First-principles data

Cs2MnF5 (P4/mmm) was studied in DFT-PBEsol (remark: not the ground state), where its maximum atom-resolved spin moment equals 3.333 Bohr magnetons. K2OsBr6(110) surface (C2/m) (17.6 Å thick film) was studied in mBEEF, where its maximum atom-resolved spin moment equals 1.572 Bohr magnetons. Within r²SCAN+D3(BJ), a freestanding sheet of Hf2VSnSe8 (P2/m) (2 layers thick) (remark: not the ground state; doubtful) is found to have a maximum atom-resolved spin moment of 1.203 Bohr magnetons. Li2TlMnBr6 (P-1) was studied in DFT (LDA), where its maximum atom-resolved spin moment equals 3.694 Bohr magnetons. CaNi2O5(100) surface (Pmmn) (7.2 Å thick film) was studied in DFT (r2SCAN), where its maximum atom-resolved spin moment equals 0.696 Bohr magnetons. A neutral O interstitial in Sr4RuFe3O12 (P4/mmm) (40-atom cell) was studied in DFT-PBEsol (remark: doubtful), where its maximum atom-resolved spin moment equals 2.944 Bohr magnetons. A freestanding sheet of VSn2S4Se2 (C2/m) (2 layers thick) was studied in r²SCAN+D3(BJ), where its maximum atom-resolved spin moment equals 1.208 Bohr magnetons. Within rev-vdW-DF2, Mo3VSeTe7 (P3m1) (remark: doubtful: the moment doesn't fit the electron count, so bands are partly filled on this k-mesh) is found to have a maximum atom-resolved spin moment of 0.883 Bohr magnetons. Within r²SCAN+rVV10, aluminum on the zinc site in MnZnTi2O6 (R3) (1-in-4 replacement) is found to have a maximum atom-resolved spin moment of 4.202 Bohr magnetons. Within r²SCAN+rVV10, Y2VO5 (C2/c) is found to have a maximum atom-resolved spin moment of 0.750 Bohr magnetons. Within DFT-PBEsol, the (110) surface of Mg2Sc2MnS6 (C2/m) (15.7 Å film) is found to have a maximum atom-resolved spin moment of 4.233 Bohr magnetons. Cs2MnCl6 (Fm-3m) was studied in vdW-DF-cx, where its maximum atom-resolved spin moment equals 2.793 Bohr magnetons. AmCl3 (P6_3/m) was studied in LDA+U, where its maximum atom-resolved spin moment equals 5.766 Bohr magnetons. Within DFT (LDA), a sheet of CrSeI (Pmmn) (3 layers) is found to have a maximum atom-resolved spin moment of 2.921 Bohr magnetons. Within LDA+U, Cs2VF2Br4 (I4/mmm) is found to have a maximum atom-resolved spin moment of 1.026 Bohr magnetons. Within hybrid DFT (HSE06), Ni substituting for In (3-fold site) in In3Se4 (R-3m) (1 in 12) is found to have a maximum atom-resolved spin moment of 1.498 Bohr magnetons.